crystal; space group; system; theory; calculated direct band gap [eV]
Ca2WSeO8; P2/c, #13; +2.25% [100] uniaxial strain, lateral dimensions fixed; N12-SX; 5.949
KRbCd2Ir2Cl12; C2, #5; -; DFT-LDA; 2.107